| compound | system | method | remark | result |
|---|---|---|---|---|
| dissociation of adsorbed CCF3 into adsorbed CCF2 and F on Ir(100) | - | rev-vdW-DF2 | this method missed its lab check | activation energy from the adsorbed reactant 1.05 eV |
| CH2CHCHCH2* → CH2CHCCH2* + H* on Rh(211) already carrying 5.6 × 10¹⁴ O adatoms/cm² | simulation cell of 1.07 nm² in the surface plane | optB88-vdW//rev-vdW-DF2 | the same calculation in rev-vdW-DF2 missed its lab check on clean surfaces' barriers; the layer rearranges into a higher form than its reference, and a lower one may exist; the search may have missed a lower arrangement of the layer | activation energy from the adsorbed reactant 1.31 eV; reverse activation barrier from the separately adsorbed products 0.58 eV; ΔEa,app (covered − clean), with gas-phase reference states 0.88 eV |
| the reaction Ru(C6H6)(chd)* → Ru(C6H6)* + chd* on Ru(10-15) precovered with 5.9 CO per nm² | 1.69 nm² cell, chd: 1,3-cyclohexadiene | optB88-vdW//rev-vdW-DF2 | the same calculation in rev-vdW-DF2 missed its lab check on clean surfaces' barriers; an adsorbate's ring lies on the surface, and has nearly left its metal; the barrier may be too high, as the path starts above the reactants' lowest state; DFT didn't follow the whole path | activation energy from the adsorbed reactant 1.96 eV |
| the reaction H2* → 2 H* on Al/Cu-terminated θ-CuAl2(101) | - | rev-vdW-DF2 | this method missed its lab check; only an estimate, as no saddle converged | activation energy from the adsorbed reactant 0.68 eV; ETS relative to the gas-phase reactant 0.63 eV |
| the reaction N2H4* → NH2NH* + H* on Mo(110) precovered with 4.5 N(CH3)2 per nm² | 1.12 nm² cell | rev-vdW-DF2 | this method missed its lab check on clean surfaces' barriers; the layer rearranges into a higher form than its reference, and a lower one may exist | activation energy from the adsorbed reactant 0.45 eV; reverse activation barrier from the separately adsorbed products 1.76 eV; ΔEa,app (covered − clean), with gas-phase reference states 0.91 eV |